Simulation summary

CH<sub>2</sub> adsorbed on the Pt (111) facet by rev-vdW-DF2 → smallest bond length between C of the adsorbate and Pt of the surface 2.04 Å, C-H bond length of the adsorbed species 1.10 Å